First-principles data

According to DFT-PBEsol, CaMg2Bi2 (P-3m1, no. 164) (-4.5% strain along [11-20], no Poisson relaxation) (remark: without LO-TO splitting) has a top optical phonon of 241 cm-1.